Task: estimate the GGA-PBEsol result for η-AuSn4 (space group Ccce) (+1.6% biaxial strain in the (001) plane).
Answer: lowest optical phonon at the zone centre (negative if imaginary) 31.80 cm⁻¹

Task: estimate the EAM (force field) result for Ag5Cu3 (space group P4/mmm, #123) (uniaxially strained by -0.75% along [110]).
Answer: lowest optical phonon at the zone centre (negative if imaginary) 50.08 cm⁻¹

Task: estimate the HSE06 hybrid DFT result for Z phase (NbCrN) ([001] axis strained by +2%, remaining dimensions unchanged).
Answer: lowest optical phonon at the zone centre (negative if imaginary) 143.5 cm⁻¹

Q: What does GGA-PBEsol give for Mg4RhCu (space group I422, #97) (shear strain of +6.75% between the [110] and [001] directions)?
A: The lowest optical phonon at the zone centre (negative if imaginary) is 104.1 cm⁻¹.

Task: estimate the r2SCAN meta-GGA result for MgScCu2 (space group Fm-3m, #225) (+2% biaxial strain in (111), no Poisson relaxation).
Answer: lowest optical phonon at the zone centre (negative if imaginary) 82.53 cm⁻¹

Task: estimate the r2SCAN meta-GGA result for Zn6S2Te3Se (space group Cm, #8).
Answer: lowest optical phonon at the zone centre (negative if imaginary) 41.71 cm⁻¹

Task: estimate the r2SCAN meta-GGA result for FrRb3Br4 (space group Cmmm, #65).
Answer: lowest optical phonon at the zone centre (negative if imaginary) 26.53 cm⁻¹

Task: estimate the GGA-PBEsol result for Cd3Zn4S7 (space group R3m).
Answer: lowest optical phonon at the zone centre (negative if imaginary) 26.43 cm⁻¹

Task: estimate the HSE06 hybrid DFT result for SrMgZn2Ge2 (space group P-3m1, #164).
Answer: lowest optical phonon at the zone centre (negative if imaginary) 49.37 cm⁻¹

Q: What does GGA-PBEsol give for Ag2CuAl (space group P4mm, #99)?
A: The lowest optical phonon at the zone centre (negative if imaginary) is 106.2 cm⁻¹, the resistivity from phonons at 300 K (in the basal plane) is 5.292 μΩ cm, the resistivity from phonons at 300 K (along c) is 6.100 μΩ cm, the electron-phonon coupling constant λ is 0.273 and the electrons' mean free path at 300 K is 17.97 nm.

Task: estimate the HSE06 hybrid DFT result for HfZn5 (space group Cmmm, #65).
Answer: lowest optical phonon at the zone centre (negative if imaginary) 91.57 cm⁻¹

Task: estimate the GGA-PBEsol result for Cd6Ga2N (space group Fm-3m, #225).
Answer: lowest optical phonon at the zone centre (negative if imaginary) -27.24 cm⁻¹